Formula  Symmetry  Case  Theory  Remark  ²⁷Al Fermi contact coupling A_iso [MHz]  Axial part b of the aluminum-27 hyperfine interaction (A∥ = A_iso + 2b) [MHz]
alpha-Al2O3  R-3c  native Al interstitial (Al_i), charge 0, spin 1/2, about C3 symmetry, nucleus: Al with 3 O at 1.80 Å and 1 Al at 2.24 Å, part of the defect, 2.42 Å from the atom with the most spin  r²SCAN on HSE06 geometries  the state is in doubt; the isotropic part lacks core polarization  389  44.3
wurtzite AlN  -  C-vacancy pair (CN–VAl), charge -1, spin 1/2, about Cs symmetry, nucleus: Al with 4 N at 1.86 to 1.89 Å, 1.89 Å from the atom with the most spin  HSE06  this charge is never the stable one; the isotropic part lacks core polarization  -24.6  1.15